{"compound": "HInSe2", "space_group": "R3m", "method": "HSE06", "computed band gap [eV]": 1.96}
{"compound": "LaRhAl₅", "space_group": "P4/mmm", "method": "PBEsol", "computed band gap [eV]": 0.00}